First-principles data

KYIn₂Cl₆ (potassium yttrium indium chloride) in R3; DFT-r2SCAN (remark: doubtful: two programs disagree under PBEsol); electron effective mass: 0.99 m_0